Computed values

transition-state theory on HSE06-D3(BJ)//r2SCAN+rVV10 (no better than guessing on published processes) gives the initial uptake of GeCl4 with no inhibitor on Si0.5Ge0.5(100)-(2×1), with one Cl on each dimer atom versus amorphous SiO2 with 4.1 OH per nm² (precursor at 10 Pa) (remark: r2SCAN+rVV10 missed its lab check on sticking probabilities; first steps on ideal surfaces, not a film's selectivity; one patch of a glass that a learned potential made; the reference surface relaxed to a lower form; the slab has a lower form; this approach missed its lab check on selectivity; uptake on Cl-terminated SiGe may be too low; uptake on SiO2 may be too high) a log10 of the uptake rate on Cl-terminated SiGe over that on SiO2 (400 °C) of -15.6.